Calculated properties

crystal & symmetry & case & theory & remark & result \\
\hline
CrCoNiPt & Pmmm & - & HISS & - & density of electronic states g(E) within roughly 0.4 eV on either side of the Fermi level 0.363 states/eV per atom; spin polarization near the Fermi level 4.90 %; maximum local spin moment 3.834 μ_B \\
AlSrP$_{2}$O$_{8}$ & C2/m & - & PBEsol & - & density of electronic states g(E) within roughly 0.4 eV on either side of the Fermi level 0.606 states/eV per atom \\
GaFe$_{4}$Ge$_{3}$ & R3 & $\mathrm{B_{i}}^{0}$, 32-atom supercell & r2SCAN & - & density of electronic states g(E) within roughly 0.4 eV on either side of the Fermi level 0.547 states/eV per atom; spin polarization near the Fermi level -35.84 %; total magnetization of the cell 30.31 μ_B; maximum local spin moment 2.333 μ_B \\
Mg3Pd2AuGa3 & P-62m & In substituting for Mg, 1 in 9 & HSE03 & doubtful & density of electronic states g(E) within roughly 0.4 eV on either side of the Fermi level 0.247 states/eV per atom \\
AlNi$_{4}$La$_{2}$P$_{3}$ & P$\bar{4}$m2 & $\mathrm{Zn_{Al}}$, 1/4 substitution & HSE06 & - & density of electronic states g(E) within roughly 0.4 eV on either side of the Fermi level 0.367 states/eV per atom \\
Mo$_{3}$Ta$_{3}$CN$_{3}$ & P4mm & $\mathrm{W_{Mo}}$ (next to 2 N), 1/12 substitution & PBEsol & - & density of electronic states g(E) within roughly 0.4 eV on either side of the Fermi level 0.409 states/eV per atom \\
Ni$_{5}$Ir & P$\bar{6}$2m & $\mathrm{V_{Ni}}^{0}$ (next to 3 Ir and 9 Ni), 36-atom supercell & BEEF-vdW & - & density of electronic states g(E) within roughly 0.4 eV on either side of the Fermi level 1.451 states/eV per atom; spin polarization near the Fermi level -49.69 %; total magnetization of the cell 24.63 μ_B; maximum local spin moment 0.854 μ_B \\
TiW2NbSe8 & P-6m2 & In substituting for W, 25% In & LDA & - & density of electronic states g(E) within roughly 0.4 eV on either side of the Fermi level 0.426 states/eV per atom \\
FeTaSi & Pnma & - & PBEsol & - & density of electronic states g(E) within roughly 0.4 eV on either side of the Fermi level 0.729 states/eV per atom \\
Ni$_{7}$Sc & P$\bar{6}$m2 & $\mathrm{Pd_{Ni}}$ (site 3 of 3), 1/21 substitution & HSE06 & doubtful: the run may have ended in a false, metastable or unconverged electronic or spin state & density of electronic states g(E) within roughly 0.4 eV on either side of the Fermi level 0.285 states/eV per atom; spin polarization near the Fermi level -26.28 %; total magnetization of the cell 12.75 μ_B; maximum local spin moment 1.018 μ_B \\
ordered LaAl$_{0.75}$Ga$_{0.25}$ & C2/m & - & LDA & - & density of electronic states g(E) within roughly 0.4 eV on either side of the Fermi level 0.671 states/eV per atom \\
GaNb$_{4}$Te$_{6}$Se$_{2}$ & Imm2 & $\mathrm{V_{Nb}}^{0}$ (next to 3 Nb, 1 Se and 5 Te), 26-atom supercell & PBEsol & - & density of electronic states g(E) within roughly 0.4 eV on either side of the Fermi level 0.634 states/eV per atom \\
La$_{4}$SbSe$_{3}$ & I4/mmm & $\mathrm{Sn_{Sb}}$, 1/5 substitution & HSE06 & - & density of electronic states g(E) within roughly 0.4 eV on either side of the Fermi level 0.418 states/eV per atom \\
Au$_{12}$Pd$_{3}$V & P4/mmm & $\mathrm{Co_{Pd}}$ (site 2 of 2), 1/6 substitution & PBEsol & - & density of electronic states g(E) within roughly 0.4 eV on either side of the Fermi level 0.641 states/eV per atom; spin polarization near the Fermi level 5.95 %; total magnetization of the cell 7.459 μ_B; maximum local spin moment 2.365 μ_B \\
NbTa$_{2}$HfC$_{4}$ & Pmm2 & $\mathrm{Zr_{Ta}}$ (site 2 of 2), 1/8 substitution & r2SCAN & - & density of electronic states g(E) within roughly 0.4 eV on either side of the Fermi level 0.298 states/eV per atom \\
Y$_{4}$SiAs$_{2}$Se & I$\bar{4}$m2 & $\mathrm{Sb_{Se}}$, 1/8 substitution & HSE06 & - & density of electronic states g(E) within roughly 0.4 eV on either side of the Fermi level 0.172 states/eV per atom \\
Sn3Ge11 & R3m & In substituting for Sn (site 2 of 3), 1 in 9 & PBEsol & - & density of electronic states g(E) within roughly 0.4 eV on either side of the Fermi level 0.111 states/eV per atom \\
W$_{2}$VB$_{2}$ & P4/mbm & $\mathrm{Ga_{B}}$, 1/12 substitution & HSE06 & - & density of electronic states g(E) within roughly 0.4 eV on either side of the Fermi level 0.328 states/eV per atom \\
CuRuNb & I4mm & $\mathrm{Ta_{Nb}}$, 1/9 substitution & rev-vdW-DF2 & - & density of electronic states g(E) within roughly 0.4 eV on either side of the Fermi level 0.712 states/eV per atom \\
Al$_{3}$Pt$_{4}$La & C2/m & - & PBEsol & - & density of electronic states g(E) within roughly 0.4 eV on either side of the Fermi level 0.307 states/eV per atom \\
La6In2NF & Fm-3m & Pb substituting for In, 1 in 8 & HSE03 & - & density of electronic states g(E) within roughly 0.4 eV on either side of the Fermi level 0.607 states/eV per atom \\
Nb$_{2}$Ti$_{5}$HfN$_{8}$ & I4/mmm & $\mathrm{V_{N}}^{0}$ (next to 1 Hf, 2 Nb and 3 Ti), 32-atom supercell & PBEsol & - & density of electronic states g(E) within roughly 0.4 eV on either side of the Fermi level 0.446 states/eV per atom \\
Al$_{5}$Cu$_{5}$Ag$_{2}$ & P3m1 & $\mathrm{Ga_{Al}}$ (site 4 of 5), doped with 5% gallium & PBEsol & - & density of electronic states g(E) within roughly 0.4 eV on either side of the Fermi level 0.329 states/eV per atom \\
HfMoSi & Pnma & - & r2SCAN+SOC & - & density of electronic states g(E) within roughly 0.4 eV on either side of the Fermi level 0.406 states/eV per atom \\
AlAg$_{6}$ & C2/m & $\mathrm{Pt_{Ag}}$ (next to 11 Ag and 1 Al), 1/24 substitution & HSE12s & - & density of electronic states g(E) within roughly 0.4 eV on either side of the Fermi level 0.244 states/eV per atom \\
Sn$_{2}$PdPt$_{3}$La$_{2}$ & P3m1 & $\mathrm{V_{La}}^{0}$ (8-fold site), 32-atom supercell & HSE06 & - & density of electronic states g(E) within roughly 0.4 eV on either side of the Fermi level 0.436 states/eV per atom \\
Ni$_{4}$Pt$_{3}$ & R3m & $\mathrm{Fe_{Ni}}$ (site 3 of 4), doped with 25% iron & r2SCAN & - & density of electronic states g(E) within roughly 0.4 eV on either side of the Fermi level 0.879 states/eV per atom; spin polarization near the Fermi level -55.61 %; total magnetization of the cell 6.246 μ_B; maximum local spin moment 3.051 μ_B \\
NbTi3O8 & Cm & F substituting for O (site 3 of 8), 1 in 24 & HSE06 & - & density of electronic states g(E) within roughly 0.4 eV on either side of the Fermi level 0.301 states/eV per atom \\
NbZrHfN$_{3}$ & P$\bar{6}$m2 & $\mathrm{Sn_{Hf}}$, 1/8 substitution & HSE06 & - & density of electronic states g(E) within roughly 0.4 eV on either side of the Fermi level 0.194 states/eV per atom \\
ordered WTe$_{0.75}$Se$_{2.25}$ & P1 & - & HSE06 & - & density of electronic states g(E) within roughly 0.4 eV on either side of the Fermi level 0.307 states/eV per atom \\
NiRuSi & P3m1 & $\mathrm{Pt_{Ru}}$ (next to 5 Ni, 3 Ru and 6 Si), doped with 8.33% platinum & HSE06 & - & density of electronic states g(E) within roughly 0.4 eV on either side of the Fermi level 0.384 states/eV per atom \\
Ir$_{4}$FeCa$_{2}$Ge$_{3}$ & P$\bar{4}$m2 & - & PBEsol & not the ground state & density of electronic states g(E) within roughly 0.4 eV on either side of the Fermi level 0.557 states/eV per atom; spin polarization near the Fermi level -23.02 %; maximum local spin moment 2.626 μ_B \\